Pb3MnLa5 (space group Pbcm)
functional: r²SCAN
magnitude of the Mn spin magnetic moment with spin-orbit coupling: 4.34 μB
net spin moment with SOC: 1.98 μB per formula unit

NiAgBaF6 (space group C2)
functional: r2SCAN+U
elastic modulus c44: 28.7 GPa
elastic modulus c55: 27.3 GPa
elastic modulus c66: 3.5 GPa
elastic modulus c15: 8.5 GPa
elastic modulus c25: -10.3 GPa
elastic modulus c35: 0.3 GPa

SnPtFeO6 (space group P42nm)
functional: r2SCAN+U
average Bader charge of Fe: 1.98 e
average Bader charge of Pt: 1.88 e
average Bader charge of Sn: 2.59 e
average Bader charge of O: -1.08 e

VFe2B4 (space group Immm)
functional: r²SCAN
⟨V_Bader⟩(V): 7.8 Å^3
⟨V_Bader⟩(Fe): 9.1 Å^3
⟨V_Bader⟩(B): 7.5 Å^3